Computed values

| Crystal | Symmetry | System | Method | Remark | Result |
|---|---|---|---|---|---|
| bare NiSi(010), in the setting Pnma, whose b is the shortest axis | - | S atom (in F2S; bonded to 2 F, and to Ni of the surface) of reacted SF4 (split into F2S (on Ni) and 2 × F (on Si)), coverage 0.89 per nm² | r²SCAN on r²SCAN+rVV10 geometries | the thin slab distorts; the surface is metastable, as it has a lower form; other products may be lower | Bader effective charge of sulfur in the ground state 1.16 e; QTAIM charge of S in the presence of the core hole, including the hole's charge 0.75 e; ΔN_Bader of the adsorbate (core-hole state minus ground state, overestimates charge transfer) 1.04 |
| N₂O/Ru(0001) precovered with tmm at a density of 2.9 nm⁻² | - | 1.02 nm² cell, tmm: trimethylenemethane | rev-vdW-DF2 | this method missed its lab check on clean surfaces; an adsorbed state may be short-lived | shift in adsorption energy vs. the clean surface (positive if weaker) 0.16 eV |
| interstitial O in amorphous In-Ga-Zn oxide (In:Ga:Zn = 5:1:6) | - | at a site where it rests at charge 0 as a peroxide ion, with O bonded to Ga at 1.88 Å, In at 2.37 Å, and O bonded to Zn at 2.01 Å, Zn at 2.12 Å, In at 2.36 Å | DD-PBE0 | a learned potential made the glass; not checked against measurements, and a related check on crystals missed; a single hole may be bound too weakly; one site in one model; includes a lasting rearrangement of the glass | defect correlation energy U_eff 0.13 eV |
| bare MgO(100) | - | ordered monolayer of C6H6O (R-OH → RO* + H*, R = phenyl, H* on a surface anion), 3.25 molecules per nm², 2 per cell | optB88-vdW on rev-vdW-DF2 geometries | this kind of calculation missed its lab check; such changes were mostly too negative; protons moved, so the layer isn't quite the equation's product | WF shift vs. uncoated substrate (flat-band vacuum-level step) 0.59 eV |
| otherwise clean (110)-oriented InP surface | - | reaction Ga(C2H5)2* → GaC2H5* + H* + C2H4(g) (β-hydride elimination; the group's β H atom goes to a surface In atom that is bonded to its site) at two bonded surface atoms (In-H and P-Ga(C2H5)2), 1.47 nm² cell | r²SCAN+rVV10 | - | zero-point vibrational correction to Ea, from the start of the path -0.16 eV; change in the reaction energy on including ZPE, with the products fully separated -0.21 eV |
| •Ga≡N3 defect near the interface of SiO₂ on polar-face GaN | - | 0.7 Å into the GaN from interface 1, the Ga face, (0001), of GaN against SiO2, total charge 0, reaction: Ga• + HF → Ga-F + H | r2SCAN | one path at one site in one model; not checked against measurements | asymptotic reaction energy (separated reactants to separated products) 0.60 eV |
| H₃PO₄(aq) + Sn(OH)₃(NHSnF₃)(aq) → SnF₃(OP(O)(OH)₂)(aq) + Sn(OH)₃(NH₂)(aq) | - | undissociated molecules at 1 mol/L in pure water, no explicit solvent | DLPNO-CCSD(T)/CBS//B3LYP-D4 plus ωB97M-V/SMD solvation | checked against only a few measurements | reaction free energy at 25 °C 13.2 kJ mol⁻¹ |
| α-quartz SiO2(10-10) with 7.6 vicinal silanols per nm², after replacing 7.6 OH per nm² by Cl | - | 1.31 nm² cell | rev-vdW-DF2//r²SCAN+rVV10 | - | vacuum level shift relative to the unmodified surface, referenced to the electrostatic potential deep in the slab 0.24 eV |
| the gas-phase ion-pair formation e⁻ + As(NCO)3 → As(NCO)2⁺ + NCO⁻ + e⁻ | - | - | CCSD(T)//ωB97X-D3(BJ) | not checked against measurements | thermochemical onset at 0 K 7.80 eV |
| polar Pca2₁ phase of ZrO₂ with 6.25 cat.% La and F on 3.12% of anion sites | - | stress-free, one quasi-random Zr30La2O62F2 cell, uniform polarization reversal through the tetragonal structure | r²SCAN+rVV10 | - | V‡ per cation site 34.79 Å^3; calculated E_gap (at the transition state) 4.56 eV |
| clean alpha-Al₂O₃ (0001) | - | ordered monolayer of the carboxylic acid C7HF5O2 (R-COOH → RCOO* + H*, R = pentafluorophenyl, H* on a surface anion), 2.04 molecules per nm², 2 per cell | rev-vdW-DF2 | a surface atom has sunk, which raises the work function, and another form may be as low | average number of bonds to the surface 2 per molecule; average O–Al bond length (molecule–surface) 1.86 Å; bond length between the molecule's anchoring F atom and the substrate Al 2.04 Å |
| amorphous In₂O₃ (a-In₂O₃) | - | interstitial H (charge -1) | r2SCAN | not checked against measurements; a learned potential made the glass; without the cell's charged background, about 0.2 eV higher per unit of positive charge; with the core hole its sign may differ; some sites aren't minima in HSE06; some sites include a lasting rearrangement of the glass; most sites probably have a lower form | mean of 28 per-site averages of the initial-state O 1s XPS binding energy shift for oxygen within 4 Å of the defect, with respect to the same atoms in its absence -0.09 eV; O 1s core-level shift ΔEB in the initial-state approximation, averaged over all O within 4 Å of the defect and referenced to those atoms without the defect (lowest value among 28 sites) -0.22 eV; ΔBE(O 1s) (initial state, with defect minus without for the same atoms, mean over O at r ≤ 4 Å from the defect, max over 28 sites) 0.02 eV |
| Si(111) with one H on each top Si atom | - | etch step (*Si)3SiI + I(g) → (*Si)2SiI2 + *Si• (I• breaking the Si-Si back bond), 1.15 nm² cell | HSE06-D3(BJ)//r²SCAN+rVV10 with a ωB97M-V cluster correction | not checked against measurements; without the halogen atom's spin-orbit coupling | reactant adsorption energy before reaction (negative means binding) -0.35 eV |
| CH₃CH(CH₃)OH* → CH₃C(CH₃)OH* + H* on EtCp-precovered Rh(111) (1.9 EtCp/nm²) | - | 1.57 nm² cell | harmonic transition-state theory on r²SCAN+rVV10//rev-vdW-DF2 | the same calculation in rev-vdW-DF2 missed its lab check on clean surfaces' barriers; any barrier to entering the layer is left out; the slab's lower magnetic state isn't used; may be too fast, as any rise to the separated fragments isn't counted | log10 of the unblocked reaction probability per gas-surface encounter at 300 °C (no blocking by the layer) -2.8 |
| CH₂CHCH₂ on the (111) surface of platinum | - | - | rev-vdW-DF2 | - | shortest adsorbate-to-substrate C–Pt bond distance 2.10 Å; C–H bond distance in the adsorbate 1.10 Å; C-C bond length of the adsorbed species 1.48 Å |
| ferroelectric LiNbO₃ | R3c, #161 | K_Li center | r2SCAN | - | d_min(K–O), q = +4 2.44 Å; Δr(K) from the lattice site, q = +4 0.62 Å; d_min(K–O), q = 0 2.30 Å; Δr(K) from the lattice site, q = 0 0.50 Å |
| Ge4Se3S | P-1 | Bi on Ge's site, an ordered alloy, on the 2i site with 1 S + 2 Se neighbours at a mean 2.53 Å | HSE06 | - | d_min(Bi–S), q = +1 2.62 Å; Δr(Bi) from the lattice site, q = +1 0.15 Å; d_min(Bi–Se), q = -1 2.82 Å; Δr(Bi) from the lattice site, q = -1 0.53 Å |
| Ga₇AlAs₈ | F4̄3m, #216 | Pt_Al center, an ordered alloy | r2SCAN | the spin is unsure | number of unpaired electrons (q = +1) 0.0; number of unpaired electrons (q = 0) 1; number of unpaired electrons (q = -1) 2; number of unpaired electrons (q = -2) 1; on-site magnetic moment of Pt in the 0 charge state, integrated over the PAW sphere 0.29 μB; on-site magnetic moment of Pt in the -1 charge state, integrated over the PAW sphere 0.61 μB |
| HfZrO₄ | Pc, #7 | La_Hf-Ta_Hf pair, an ordered alloy, in its lowest form at each charge | HSE06 | the supercell may bias an open shell's anisotropy; not checked against measurements | thermodynamic transition level ε(0/-1) relative to the valence band maximum at a hydrostatic volumetric strain of -1.5% 4.903 eV; thermodynamic transition level ε(0/-1) relative to the valence band maximum at a hydrostatic volumetric strain of +1.5% 4.811 eV; Fermi level above EV at which the stable charge state changes between 0 and -1, with -2% biaxial strain in the (001) plane 4.873 eV; Fermi level above EV at which the stable charge state changes between 0 and -1, with +2% biaxial strain in the (001) plane 4.868 eV; ε(0/-1) − E_VBM under [100] uniaxial stress at -1% strain 4.822 eV; ε(0/-1) − E_VBM under [100] uniaxial stress at +1% strain 4.881 eV |
| cyclo[C(CH)CHCHCHCH]* → CHCHCHCHCCH* on Ir(100) | - | - | harmonic transition-state theory on optB88-vdW//rev-vdW-DF2 | the same calculation in rev-vdW-DF2 missed its lab check on barriers | decadic logarithm of the forward rate coefficient in s⁻¹ at 200 °C 4.7; decadic logarithm of the forward rate coefficient in s⁻¹ at 300 °C 6.2; decadic logarithm of the forward rate coefficient in s⁻¹ at 400 °C 7.3; log10 of the reverse rate coefficient in s⁻¹ at 300 °C 3.0 |
| monoclinic HfO₂ | P2₁/c, #14 | Mg_Hf-Sn_Hf pair, charge -1, spin 1/2, about C1 symmetry, nucleus: O with 1 Sn at 2.04 Å and 2 Hf at 2.07 to 2.18 Å, 2.72 Å from the atom with the most spin | PBEsol on HSE06 geometries | this charge is never the stable one | isotropic hyperfine interaction with the oxygen-17 nucleus -5.55 MHz; ¹⁷O anisotropic HFCC A_aniso (A∥ = A_iso + 2A_aniso) -11.3 MHz; ¹⁷O quadrupolar coupling constant CQ -3.35 MHz; integrated spin magnetization in the atom's Voronoi volume 0.070 electrons |
| hydroxylated anatase TiO2(001), with 4.7 terminal OH per nm² | - | reaction O-H* + TiCp(NMe2)3 → O-Ti(NMe2)3* + CpH (first ligand exchange), 1.28 nm² cell | r²SCAN+rVV10 | this method missed its lab check on barriers; a barrierless path may exist; a lower path may exist; charge probably enters the slab's conduction band, so it's sensitive to the k-mesh and method | forward reaction barrier from the adsorbed state 1.00 eV; overall kinetic barrier for reaction and desorption (largest cumulative climb between any state and a later one) 1.00 eV |
| wurtzite ZnO containing 33.3 at.% cobalt relative to total cations | - | stress-free, one quasi-random Zn32Co16O48 cell | r²SCAN+rVV10 | an electronic state is unsure | effective number of nearest neighbors of Zn 4.0; average bond distance of Zn to its bonded neighbors 1.965 Å; effective number of nearest neighbors of Co 4.0; average bond distance of Co to its bonded neighbors 1.969 Å; effective number of nearest neighbors of O 4.0; average bond distance of O to its bonded neighbors 1.966 Å |
| amorphous ternary oxide containing indium and gallium in a mole ratio of 1 to 2 | - | Ga atom (bonded to 4 O; 3.80 Å from the defect) at interstitial H (charge -1; as H on metal; nearest metals Ga at 1.7 Å, In at 1.9 Å, In at 2.4 Å, Ga at 2.9 Å and Ga at 3.4 Å) | r2SCAN | such values missed their lab check; a learned potential made the glass; usually not the lowest form at this charge | gallium-71 quadrupolar coupling C_Q -16.2 MHz; asymmetry parameter η of the electric field gradient tensor 0.81 |
| In_4 cluster on 1L-MoTe₂ | - | lowest form found, unreacted with the surface | HSE06+D3(BJ)//r²SCAN+rVV10 | the same calculation in r2SCAN+rVV10 missed its lab check | per-atom dissociation energy of the supported cluster into isolated adatoms 0.16 eV; average binding energy per atom of the supported cluster, free-atom reference (positive = bound) 1.91 eV; reaction energy for dissociation into adsorbed fragments of 2 and 2 atoms 0.66 eV |
| aqueous Si–N hydrolysis assisted by H₃PO₄ at the SiH-NH corner site of a Si₄(NH)₆ cage cluster model of silicon nitride with the remaining corners capped by H | - | 3 further explicit waters, etchant at 1 mol/L, associative path | PBE0-D3(BJ)/SMD//B3LYP-D4 | this method missed its lab check; no saddle was found, so a constrained structure stands in for it | activation free energy from the separated reactants to the first transition state (Si–O bond formation) at 25 °C 0.6 kJ mol⁻¹ |
| 4H polytype of SiC (P6₃mc) with beryllium substituted for 6.25% of its silicon atoms (3.0×10²¹ dopants per cm³) | - | periodic array of neutral dopants, site beside 4 C (hexagonal), at the undoped r2SCAN lattice, site symmetry 3m, no spin-orbit coupling | HSE06 on r²SCAN geometries | not checked against measurements; another form is close in energy, and other methods may prefer it; its carriers are neither clearly free nor bound; the valence band edge is ill-defined | shift caused by doping in the lowest of the levels split from the top of the valence band -0.229 eV; spectral weight of the lowest VBM-derived level 47 %; dopant-induced energy shift of the second-lowest-lying state split from the valence-band edge 0.869 eV; spectral weight of the second-lowest VBM-derived level 50 % |
| clean (111) surface of bixbyite Sc₂O₃ | - | top Sc atom (originally bonded to 5 O) carrying 2 OCH3 (the surface has 2 H on its O atoms), 1.67 nm² cell | r²SCAN+rVV10 | a state may be metastable | Bader charge of the Sc atom 2.06 e; total Bader charge on the ligands -1.54 e; distance the Sc atom is displaced outwards -0.07 Å; length of the shortest bond between Sc and a surface atom 1.97 Å; remaining back-bond count of the Sc atom to the surface 3 |
| tetragonal SrTiO3 | I4/mcm | Na on Sr's site next to Sc on Ti's site, charge -1, spin 1/2, about C1 symmetry, nucleus: O with 1 Ti at 1.88 Å, 1 Sc at 2.06 Å, 1 Na at 2.70 Å and 2 Sr at 2.70 to 2.87 Å, 2.53 Å from the atom with the most spin | r²SCAN on HSE06 geometries | this charge is never the stable one; some of the distortion may be the host's own; in a test radical the isotropic part was over 25% off the all-electron value | isotropic hyperfine interaction with the oxygen-17 nucleus -27.5 MHz; ¹⁷O anisotropic HFCC A_aniso (A∥ = A_iso + 2A_aniso) -24.8 MHz |
| amorphous oxide with a metal composition of In:Ga:Zn = 1:4:1 | - | O atom (neighbours Ga at 1.81 Å (which has 4 O), Zn at 1.92 Å (4 O), Ga at 1.97 Å (3 O); 3.49 Å from the defect) at an O vacancy with one H 3.1 Å away (charge -1; as H on metal; the missing O was bonded to 3 Ga; the metals nearest to the vacant site are Ga at 1.6 Å, Ga at 2.3 Å, Ga at 2.6 Å, Ga at 3.0 Å and Zn at 3.2 Å) | HSE06 ΔSCF on r²SCAN geometries | not checked against measurements; a learned potential made the glass; it may ionize in a larger cell; metals trap two of the electrons, and in HSE06 such forms are almost never as stable as charge +1; includes a lasting rearrangement of the glass; without the cell's charged background, about 0.2 eV higher per unit of positive charge | O 1s chemical shift in binding energy, referenced to the average of all O sites in the defect-free film -0.36 eV |
| Ni | Fm-3m | kink in the A step (close-packed, with a square microfacet) on the (111) surface, unreconstructed, from the vicinal (9 7 13) surface with kinks 6.1 Å apart and terraces 8.2 Å wide, mean over the Ni atoms with 9 neighbours within 2.94 Å | PBEsol | - | displacement Δz from the ideal bulk site along the outward normal of the vicinal surface -0.03 Å; average bond length change relative to bulk -0.7 %; centre of the occupied d band (εd − EF) -1.84 eV; on-site magnetic moment m 0.68 μB |
| gas-phase protolysis Ru(CH3)Cp(CO)2 + HCOOH → Ru(HCOO)Cp(CO)2 + CH4 | - | - | PBE0-D3(BJ) on a saddle from the learned potential OrbMol-v2 | not checked against measurements; DFT didn't confirm this saddle | saddle-point electronic energy relative to the reactant asymptote on the singlet PES (step 2 of 2) 112.3 kJ mol⁻¹ |